{"compound": "KSrIrO3", "space_group": "C2/m", "method": "HSE06 hybrid DFT", "calculated bandgap [eV]": 0.0}
{"compound": "CuMnAu2O6", "space_group": "C2/c", "method": "r2SCAN+U shifted to the HSE06 gap", "refractive index at 589 nm for light polarized along b": 2.42, "RI at 589 nm (12° from the c axis)": 3.14, "index of refraction at 589 nm along a principal axis tilted 12° from a": 3.56}